AlN (aluminium nitride), P replacing Al, charge state 0, orientational average by HSE06 (partly with r2SCAN force constants) + T-matrix and Boltzmann transport (remark: the same calculation in r2SCAN missed its lab check) => lattice thermal conductivity κ<sub>L</sub> (300 K, 1e17 defects/cm³) 339 W m⁻¹ K⁻¹, phonon heat conductivity for 1 × 10¹⁸ defects per cubic centimetre at 300 K 328 W m⁻¹ K⁻¹, lattice thermal conductivity (LTC) with 1 × 10^19 defects/cm^3 at T = 300 K 269 W m⁻¹ K⁻¹, κ<sub>L</sub> at 300 K with 1 × 10²⁰ defects/cm³ 138 W m⁻¹ K⁻¹, κ<sub>L</sub> at 300 K with 1 × 10²¹ defects/cm³ 48.9 W m⁻¹ K⁻¹
GaP (gallium monophosphide), Ge replacing P, lowest-energy configuration for each charge state by HSE (remark: not checked against measurements) => (0/-1) acceptor level above the valence band 0.26 eV, ∂(ε(0/-1) − E<sub>VBM</sub>)/∂P -5 meV/GPa, pressure coefficient of the depth of the (0/-1) charge transition level below the conduction band edge -15 meV/GPa [measured: GaP (zincblende, F-43m): defect level above the valence band 0.265 eV (for Ge, shallow acceptor, P site)]
InGaZnO<sub>4</sub>:W (R3m, 11.1% substitution on the In site, [W] = 1.4×10²¹ cm⁻³), crystalline, Ga and Zn in distinct layers, ordered neutral dopants, lattice constants fixed at pristine r2SCAN values, dopant site symmetry m, SOC neglected by LAK on r2SCAN geometries (remark: the same calculation in HSE06 missed its lab check; dopant states pin the Fermi level, so the carrier count is an estimate) => rigid-band blue shift of the absorption edge of the undoped host at the same electron density 0.754 eV, optical effective mass of the undoped host in the rigid-band approximation at the same electron concentration 0.357 m0, bare plasma energy for the same number of electrons in the rigid bands of the undoped host 1.36 eV
clean NiAl(110) surface, Si atom (bonded to 2 N and 2 C) of intact adsorbed SiMe2(NMe2)2, adsorption density 1.08 nm⁻² by r2SCAN on r2SCAN+rVV10 geometries => net Bader charge of the silicon atom in the ground state 2.90 e
the reaction Ru(cymene)(tmm)* → Ru(cyclo[C(CH(CH3)2)CHCHC(CH2)CHCH])(tmm)* + H* on Ru(0001) precovered with 5.0 H per nm², 1.59 nm² cell, cymene: p-cymene, tmm: trimethylenemethane by harmonic transition-state theory on RPBE//rev-vdW-DF2 (remark: the search may have missed a lower arrangement of the layer; any barrier to entering the layer is left out; may be too fast, as any rise to the separated fragments isn't counted) => log10(s<sub>r</sub>) at 300 °C, with s<sub>r</sub> the reactive sticking coefficient without blocking by the layer -18.0
an extra Ca atom in amorphous SiBCN with 8% H, charge +2, mean over cells' lowest sites by r²SCAN (remark: the glass is a bond-switching model; the guest binds to a flaw of the glass in some cells) => atoms-in-molecules (AIM) charge on Ca 1.52 e, net spin magnetization 0 μ_B
alpha-quartz SiO2 in P3221, Tc on Si's site, charge +2, spin 1/2, about C2 symmetry, nucleus: Si with 4 O at 1.58 to 1.74 Å, 3.28 Å from the atom with the most spin, mean of 2 alike by HSE (remark: the isotropic part lacks core polarization) => isotropic hyperfine interaction with the ²⁹Si nucleus -2.84 MHz, anisotropic part b of the silicon-29 hyperfine interaction (where A∥ = a + 2b) -0.90 MHz
amorphous In-Ga-Zn-O (In:Ga:Zn = 1:2:1), O atom (bonded to 3 In and 1 Ga; 3.90 Å from the defect) at interstitial H (charge -1; as a hydroxyl; nearest metals In at 2.5 Å, In at 2.6 Å, In at 2.6 Å, Ga at 2.9 Å and In at 3.0 Å) by r²SCAN (remark: not checked against measurements; a learned potential made the glass; it may ionize in a larger cell; metals trap two of the electrons, and in HSE06 such forms are almost never as stable as charge +1; includes a lasting rearrangement of the glass; without the cell's charged background, about 0.2 eV higher per unit of positive charge; with the core hole its sign may differ) => initial-state O 1s core-level binding energy shift relative to the O average in the defect-free film 0.75 eV, ΔE<sub>B</sub>(O 1s, initial state) with respect to the same site in the defect-free cell -0.01 eV
(100) slab in vacuum with 6 cation layers cleaved from bulk θ-Al<sub>2</sub>O<sub>3</sub> (space group C2/m), 2×1 slab supercell, top and bottom each binding 1 NH<sub>3</sub> per 33 Å² cell, (hkl) in the 11.8 × 2.9 × 5.6 Å setting by one-shot HSE06 on r2SCAN+rVV10 orbitals and geometries (remark: not checked against measurements; sensitive to the arrangement of H; the k-mesh can miss a band edge) => electron affinity E<sub>vac</sub> − E<sub>C</sub> (bulk E<sub>C</sub>, avg. of both faces) -1.36 eV
MoO<sub>2</sub>I<sub>2</sub> in No. 15 by RPBE//rev-vdW-DF2 (remark: not checked against measurements; has imaginary modes) => heat of formation (from solid Mo and O₂ gas and I₂ gas) -1.0 eV/atom
clean (110) surface of tungsten, tricarbonyl(trimethylenemethane)ruthenium adsorbed on a full inhibitor layer of 3-hexyne (bound by hexyne → C6H9* + ½ H2; 3.4 per nm²), less one molecule per cell,, cell footprint 1.48 nm², gas pressure set to 10 Pa by transition-state theory on rev-vdW-DF2//r2SCAN+rVV10 (remark: not checked against measurements; with estimated vibrations) => base-10 logarithm of the equilibrium fractional coverage of the intact adsorbate at 250 °C, without reactions -6.7
vanadium-doped 2H-MoSe<sub>2</sub> (P63/mmc) at a doping level of 5.0×10²⁰ atoms/cm³ (3.12% Mo-site substitution), layered bulk, periodic dopants (q = 0), undoped r2SCAN+rVV10 cell, w/o SOC by r2SCAN on r2SCAN+rVV10 geometries (remark: not checked against measurements; the sampled k-points may miss some valleys) => Fermi level position below the valence band maximum of the undoped host at the same hole concentration with a jellium background 0.239 eV